* SrNiAl2 (001) (Cmcm, No. 63), 10.7 Å film: HISS (remark: doubtful) density of states within about 0.2 eV of the Fermi energy 0.437 states/eV per atom